First-principles data

Crystal	Space group	Functional	Result
ZrSc2	C2/m	r2SCAN meta-GGA	field gradient Vzz (Zr) 5.34 ×10²¹ V/m²; field gradient's asymmetry (Zr) 0.60; quadrupole coupling size (Zr) 22.7 MHz; highest NQR line (Zr) 6.43 MHz
Cd(NH3)2S	C2/c	r2SCAN+rVV10	field gradient Vzz (Cd) -11.7 ×10²¹ V/m²; field gradient's asymmetry (Cd) 0.13; field gradient Vzz (N) -5.56 ×10²¹ V/m²; field gradient's asymmetry (N) 0.11; quadrupole coupling size (N) 2.75 MHz; highest NQR line (N) 2.14 MHz
Ca3Bi2F	Pnma	r2SCAN+rVV10	field gradient Vzz (F) 0.51 ×10²¹ V/m²; field gradient's asymmetry (F) 0.35
V2UNa3S6	C2/m	r2SCAN meta-GGA	field gradient Vzz (V) -0.42 ×10²¹ V/m²; field gradient's asymmetry (V) 0.05; quadrupole coupling size (V) 0.523 MHz; highest NQR line (V) 0.112 MHz
Hf4ON	I41md	r2SCAN meta-GGA	field gradient Vzz (O) 1.65 ×10²¹ V/m²; field gradient's asymmetry (O) 0.38; quadrupole coupling size (O) 1.02 MHz; highest NQR line (O) 0.298 MHz; field gradient Vzz (N) 0.85 ×10²¹ V/m²; field gradient's asymmetry (N) 0.05
SnBaK2Te4	I-42m	r2SCAN+rVV10	field gradient Vzz (K) -1.59 ×10²¹ V/m²; field gradient's asymmetry (K) 0.37; quadrupole coupling size (K) 2.32 MHz; highest NQR line (K) 1.18 MHz; field gradient Vzz (Ba) -8.36 ×10²¹ V/m²; field gradient's asymmetry (Ba) 0.00
Sn2ZrSc3N2	P3m1	r2SCAN meta-GGA	field gradient Vzz (Zr) 2.43 ×10²¹ V/m²; field gradient's asymmetry (Zr) 0.00; quadrupole coupling size (Zr) 10.4 MHz; highest NQR line (Zr) 3.11 MHz
Na2SiN2	Ibam	r2SCAN meta-GGA	field gradient Vzz (Na) 1.92 ×10²¹ V/m²; field gradient's asymmetry (Na) 0.96; quadrupole coupling size (Na) 4.84 MHz; highest NQR line (Na) 2.77 MHz; field gradient Vzz (Si) -1.90 ×10²¹ V/m²; field gradient's asymmetry (Si) 0.78